rev-vdW-DF2//r2SCAN+rVV10 run on OH adsorbed on amorphous Si2N2O with 1.7 NH2, 3.4 OH and 3.4 NH per nm², molecular adsorbate, areal density 0.85 nm⁻² (remark: not checked against measurements; one small patch, and a learned potential made the glass; the surface is metastable, as it has a lower form; a bond of the surface opens) finished: E_ads (negative for stable adsorption) = -2.46 eV